First-principles data

According to r2SCAN meta-GGA, PtCuZn2 (No. 59) has a heat of formation of -0.40 eV/atom. According to r2SCAN+rVV10, Sc3GaO(221) (No. 221) (remark: perhaps lowered by a distortion) has a surface formation energy of 1.64 J m⁻². According to r2SCANh, Sr8Cu8BrF31 (No. 8) has a heat of formation of -3.06 eV/atom. At the r2SCAN meta-GGA level, ZrTa11Si24 (No. 5) shows a shear modulus of 150 GPa and a Young's modulus (Y) of 357 GPa. At the r2SCAN+rVV10 level, Ti4SnC3 (P63/mmc) shows a volume of 12.4 Å3/atom. At the r2SCAN+rVV10 level, brownmillerite Sr2In2O5(011) (No. 46) shows a surface formation energy of 1.34 J m⁻². According to r2SCAN+rVV10, Y3ScO (No. 221) (spin-restricted) has a density of 4.75 g/cm3, a cohesive energy of 5.23 eV/atom and a D(E_F) of 1.394 per eV per atom. According to RPA, on RPBE's structures, the (001) surface of Pt2Al (Pnma) has a ΔE_H* (RPA) of -0.42 eV.